Calculated properties

r²SCAN gives Hf₂RhAg₃ intermetallic [P4mm, #99] a magnetic moment per atom of 0.00 μB/atom.

r2SCAN+U gives BaCuPO₄Cl [P2₁2₁2₁, #19] a magnetic moment per atom of 0.00 μB/atom.

r2SCAN+U predicts that FrNp2O6 [P-1] has a magnetic moment per atom of 0.22 μB/atom.

r²SCAN predicts that the strontium manganese phosphide SrMn₃P₂ [C2/m, #12] has a magnetic moment per atom of 0.00 μB/atom.

r²SCAN gives the thallium copper fluoride Tl₃CuF₆ [R3̄m, #166] a magnetic moment per atom of 0.00 μB/atom.

r²SCAN predicts that EuPt₂S₄O₁₆ [C2/m, #12] has a magnetic moment per atom of 0.22 μB/atom.

r2SCAN+rVV10 gives the cesium rubidium neptunium selenide Cs₃RbNp₂Se₆ [C2/m, #12] a magnetic moment per atom of 0.00 μB/atom.

r²SCAN gives the yttrium indium chromium sulfide YIn₂CrS₆ [R3, #146] a magnetic moment per atom of 0.00 μB/atom.

r²SCAN gives the lanthanum manganese nitride La₃Mn₂N₅ [Immm, #71] a magnetic moment per atom of 0.00 μB/atom.

r2SCAN+rVV10 gives the barium manganese sulfide Ba₂MnS₃ [Cmcm, #63] a magnetic moment per atom of 0.00 μB/atom.

r²SCAN predicts that Al₂RhCoFe₂Hf₂ [P4̄m2, #115] has a magnetic moment per atom of 0.00 μB/atom.

r²SCAN predicts that RhInSbO₆ [P3̄1c, #163] has a magnetic moment per atom of 0.11 μB/atom.

r²SCAN predicts that Y₄Co₄In intermetallic [C2/m, #12] has a magnetic moment per atom of 0.00 μB/atom.

r²SCAN predicts that Mg₃NiPd₁₂ intermetallic [P4/mmm, #123] has a magnetic moment per atom of 0.14 μB/atom.

r²SCAN gives Pu(PO4)F [Pnma] a magnetic moment per atom of 0.57 μB/atom.

r2SCAN+rVV10 gives the cesium platinum oxide CsPtO₂ [Cmcm, #63] a magnetic moment per atom of 0.00 μB/atom.

r2SCAN+U predicts that CrGdSeO₆ [P3̄1c, #163] has a magnetic moment per atom of 0.00 μB/atom.

r2SCAN+U predicts that the rubidium bismuth manganese fluoride RbBiMnF₆ [P312, #149] has a magnetic moment per atom of 0.56 μB/atom.

r²SCAN predicts that Ti3MnFe4 [P4/mmm] has a magnetic moment per atom of 1.02 μB/atom.

r2SCAN+rVV10 gives Am₂Cs₅S₄AtCl₈ [Immm, #71] a magnetic moment per atom of 0.00 μB/atom.

r²SCAN gives HfCo₂Zn intermetallic [Fm3̄m, #225] a magnetic moment per atom of 0.00 μB/atom.

r2SCAN+U predicts that BaCeC₂O₆F [R3̄m, #166] has a magnetic moment per atom of 0.09 μB/atom.

r2SCAN+U predicts that the calcium cobalt zirconium oxide Ca₂CoZrO₆ [P2₁/c, #14] has a magnetic moment per atom of 0.00 μB/atom.

r2SCAN+rVV10 predicts that the sodium scandium protactinium telluride Na₃Sc₂PaTe₆ [C2/m, #12] has a magnetic moment per atom of 0.16 μB/atom.